First-principles data

- ZnIn8Bi2 [Immm]: r2SCAN meta-GGA average Bader volume of Zn 19.6 Å³, average Bader volume of In 26.7 Å³, average Bader volume of Bi 34.5 Å³